DFT results

tetragonal Sc3Zn (No. 139) by HSE06 (remark: doubtful: it relaxed to a cell whose proportions differ from the given one's by over 8%) -> elastic modulus C44 41.53 GPa
HgCdSTe (R3m) by PBEsol -> elastic modulus C44 11.77 GPa, isotropic Poisson ratio (VRH) 0.366, longitudinal sound speed in the polycrystalline material 3.156 km/s, polycrystalline transverse sound velocity 1.450 km/s, Debye temperature derived from elastic moduli 157.3 K
Ti6AgAl (P-6m2) by PET-OMat-S (machine-learned potential) -> elastic modulus C44 47.45 GPa, isotropic Poisson ratio (VRH) 0.304, longitudinal sound speed in the polycrystalline material 5.724 km/s, polycrystalline transverse sound velocity 3.036 km/s, Debye temperature derived from elastic moduli 392.8 K
rhombohedral Hg2Zn5S5Te2 (No. 160) by PET-OMat-S (machine-learned potential) -> elastic modulus C44 19.91 GPa, isotropic Poisson ratio (VRH) 0.314, longitudinal sound speed in the polycrystalline material 3.865 km/s, polycrystalline transverse sound velocity 2.013 km/s, Debye temperature derived from elastic moduli 230.3 K
tetragonal MgGa2Ge (No. 123) by HSE06 -> elastic modulus C44 13.81 GPa, isotropic Poisson ratio (VRH) 0.407, longitudinal sound speed in the polycrystalline material 3.708 km/s, polycrystalline transverse sound velocity 1.470 km/s, Debye temperature derived from elastic moduli 187.8 K
TiTaNbIr (F-43m) by PBEsol -> elastic modulus C44 86.35 GPa, isotropic Poisson ratio (VRH) 0.315, longitudinal sound speed in the polycrystalline material 5.140 km/s, polycrystalline transverse sound velocity 2.671 km/s, Debye temperature derived from elastic moduli 354.5 K
trigonal KInO2 (No. 164) by SevenNet-0 (machine-learned potential) -> elastic modulus C44 19.76 GPa, isotropic Poisson ratio (VRH) 0.307, longitudinal sound speed in the polycrystalline material 5.138 km/s, polycrystalline transverse sound velocity 2.713 km/s, Debye temperature derived from elastic moduli 364.7 K
cubic Zr2MoRu (No. 225) by PBEsol -> elastic modulus C44 53.48 GPa, Drude plasma energy ħω_p averaged over directions 6.909 eV, direction-averaged resistivity scaling figure of merit (ρ_0λ) 6.322 10⁻¹⁶ Ω m², isotropic Poisson ratio (VRH) 0.334, longitudinal sound speed in the polycrystalline material 5.462 km/s, polycrystalline transverse sound velocity 2.728 km/s
KIrTe2 (P-3m1) by SevenNet-l3i5 (machine-learned potential) -> elastic modulus C44 13.52 GPa, isotropic Poisson ratio (VRH) 0.317, longitudinal sound speed in the polycrystalline material 3.097 km/s, polycrystalline transverse sound velocity 1.603 km/s, Debye temperature derived from elastic moduli 174.0 K
Rh2PdZn3 (P4/mmm) by PET-OMat-S (machine-learned potential) -> elastic modulus C44 87.73 GPa, isotropic Poisson ratio (VRH) 0.313, longitudinal sound speed in the polycrystalline material 4.943 km/s, polycrystalline transverse sound velocity 2.578 km/s, Debye temperature derived from elastic moduli 356.3 K
tetragonal Mg2CdZn2Te5 (No. 119) by PET-MAD-S 1.6 (machine-learned potential) -> elastic modulus C44 22.50 GPa, isotropic Poisson ratio (VRH) 0.314, longitudinal sound speed in the polycrystalline material 3.592 km/s, polycrystalline transverse sound velocity 1.871 km/s, Debye temperature derived from elastic moduli 196.7 K
tetragonal MgCuGa (No. 107) by MACE-MPA-0 (machine-learned potential) (remark: doubtful: it relaxed to a cell whose proportions differ from the given one's by over 8%) -> elastic modulus C44 30.70 GPa, isotropic Poisson ratio (VRH) 0.377, longitudinal sound speed in the polycrystalline material 3.826 km/s, polycrystalline transverse sound velocity 1.699 km/s, Debye temperature derived from elastic moduli 226.1 K
cubic RhCo7 (No. 225) by PBEsol -> elastic modulus C44 163.9 GPa, maximum site-projected spin moment 1.823 Bohr magnetons, isotropic Poisson ratio (VRH) 0.288, longitudinal sound speed in the polycrystalline material 6.328 km/s, polycrystalline transverse sound velocity 3.455 km/s, Debye temperature derived from elastic moduli 516.7 K
Fe2Co2PtNi (P4/mmm) by PET-OMat-S (machine-learned potential) -> elastic modulus C44 107.3 GPa, isotropic Poisson ratio (VRH) 0.370
tetragonal In2SbBi (No. 122) by r2SCAN -> elastic modulus C44 25.91 GPa, isotropic Poisson ratio (VRH) 0.287, longitudinal sound speed in the polycrystalline material 3.225 km/s, polycrystalline transverse sound velocity 1.762 km/s, Debye temperature derived from elastic moduli 175.7 K
tetragonal Ba2CuO2F2 (No. 139) by SevenNet-l3i5 (machine-learned potential) -> elastic modulus C44 25.37 GPa, isotropic Poisson ratio (VRH) 0.296, longitudinal sound speed in the polycrystalline material 4.599 km/s, polycrystalline transverse sound velocity 2.477 km/s, Debye temperature derived from elastic moduli 323.1 K
cubic MgZrIrAl (No. 216) by LDA -> elastic modulus C44 105.2 GPa, isotropic Poisson ratio (VRH) 0.316, longitudinal sound speed in the polycrystalline material 5.339 km/s, polycrystalline transverse sound velocity 2.772 km/s, Debye temperature derived from elastic moduli 366.2 K
LiLaAg2 (R-3m) by PET-OMAD-S (machine-learned potential) -> elastic modulus C44 17.20 GPa, isotropic Poisson ratio (VRH) 0.365, longitudinal sound speed in the polycrystalline material 3.245 km/s, polycrystalline transverse sound velocity 1.498 km/s, Debye temperature derived from elastic moduli 176.7 K
tetragonal AgCu2I4 (No. 111) by PET-MAD-S 1.6 (machine-learned potential) -> elastic modulus C44 9.89 GPa, isotropic Poisson ratio (VRH) 0.337, longitudinal sound speed in the polycrystalline material 2.463 km/s, polycrystalline transverse sound velocity 1.220 km/s, Debye temperature derived from elastic moduli 128.0 K
rhombohedral CdInAsS (No. 160) by LDA -> elastic modulus C44 20.35 GPa, isotropic Poisson ratio (VRH) 0.333, longitudinal sound speed in the polycrystalline material 4.196 km/s, polycrystalline transverse sound velocity 2.099 km/s, Debye temperature derived from elastic moduli 238.0 K
cubic ScZnNiIn (No. 216) by HSE06 -> elastic modulus C44 70.13 GPa, isotropic Poisson ratio (VRH) 0.314, longitudinal sound speed in the polycrystalline material 4.729 km/s, polycrystalline transverse sound velocity 2.465 km/s, Debye temperature derived from elastic moduli 323.2 K
hexagonal TaAuAl (No. 189) by SevenNet-0 (machine-learned potential) -> elastic modulus C44 30.23 GPa, isotropic Poisson ratio (VRH) 0.442, longitudinal sound speed in the polycrystalline material 3.553 km/s, polycrystalline transverse sound velocity 1.142 km/s, Debye temperature derived from elastic moduli 150.8 K
tetragonal Ba2CaScSb2 (No. 115) by PET-MAD-S 1.6 (machine-learned potential) -> elastic modulus C44 18.70 GPa, isotropic Poisson ratio (VRH) 0.268
tetragonal Ga4BP5 (No. 119) by GFN1-xTB (tight binding) -> elastic modulus C44 50.40 GPa, isotropic Poisson ratio (VRH) 0.277, Vickers hardness (empirical model) 6.403 GPa, longitudinal sound speed in the polycrystalline material 6.152 km/s, polycrystalline transverse sound velocity 3.416 km/s, Debye temperature derived from elastic moduli 415.1 K
tetragonal BaCo2GeP (No. 107) by MACE-MPA-0 (machine-learned potential) -> elastic modulus C44 46.80 GPa, isotropic Poisson ratio (VRH) 0.288, longitudinal sound speed in the polycrystalline material 4.644 km/s, polycrystalline transverse sound velocity 2.534 km/s, Debye temperature derived from elastic moduli 313.1 K
tetragonal MgHfZn (No. 107) by PET-OMat-S (machine-learned potential) -> elastic modulus C44 59.43 GPa, isotropic Poisson ratio (VRH) 0.275, longitudinal sound speed in the polycrystalline material 3.990 km/s, polycrystalline transverse sound velocity 2.224 km/s, Debye temperature derived from elastic moduli 275.0 K
trigonal Lu3AsS2 (No. 164) by PET-OMat-S (machine-learned potential) -> elastic modulus C44 75.39 GPa, isotropic Poisson ratio (VRH) 0.279, longitudinal sound speed in the polycrystalline material 4.241 km/s, polycrystalline transverse sound velocity 2.348 km/s, Debye temperature derived from elastic moduli 283.6 K
rhombohedral CdAlSbS (No. 160) by LDA -> elastic modulus C44 21.10 GPa, isotropic Poisson ratio (VRH) 0.315, longitudinal sound speed in the polycrystalline material 4.457 km/s, polycrystalline transverse sound velocity 2.318 km/s, Debye temperature derived from elastic moduli 261.0 K
rhombohedral NaClF6 (No. 148) by r2SCAN -> elastic modulus C44 13.41 GPa
rhombohedral Sc2OS (No. 166) by SevenNet-l3i5 (machine-learned potential) -> elastic modulus C44 91.17 GPa, isotropic Poisson ratio (VRH) 0.248, longitudinal sound speed in the polycrystalline material 7.280 km/s, polycrystalline transverse sound velocity 4.212 km/s, Debye temperature derived from elastic moduli 577.7 K
hexagonal AgTaCu2 (No. 187) by PET-OMAD-S (machine-learned potential) -> elastic modulus C44 41.37 GPa, isotropic Poisson ratio (VRH) 0.405, longitudinal sound speed in the polycrystalline material 3.914 km/s, polycrystalline transverse sound velocity 1.562 km/s, Debye temperature derived from elastic moduli 215.5 K
rhombohedral Al2GaAs3 (No. 146) by PET-OMAD-S (machine-learned potential) -> elastic modulus C44 29.35 GPa, isotropic Poisson ratio (VRH) 0.281, Vickers hardness (empirical model) 5.332 GPa, longitudinal sound speed in the polycrystalline material 5.243 km/s, polycrystalline transverse sound velocity 2.893 km/s, Debye temperature derived from elastic moduli 338.2 K